Compound	Symmetry	Functional	Remark	Result
Cu2LaSb2	#129	r2SCAN, with independent particles	-	193 nm k value of the film 2.27; film refractive index at 193 nm 1.39; thickness for OD 3 at 193 nm 48 nm
HfO5Y2	#63	Boltzmann equation in the hybrid HSE06	-	wave-like tunneling fraction of κL at room temperature from the Boltzmann transport equation with HSE06 3.00 %; ratio of maximum to minimum directional lattice thermal conductivity at room temperature from the Boltzmann transport equation with HSE06 1.58; smallest principal value of the lattice thermal conductivity tensor at room temperature (HSE06) 8.10 W/(m·K); avg. phonon linewidth/frequency (300 K, BTE, HSE06) 1.60 %; average lattice thermal conductivity at room temperature from the Boltzmann transport equation (HSE06) 10.96 W/(m·K)
BBa3O3Sb(0001) surface	#194	r2SCAN+rVV10	may be polar	surface formation energy 0.79 J m-2
RePO5	C2/c	DFT-r2SCAN	-	average volume per atom 14.6 A^3/atom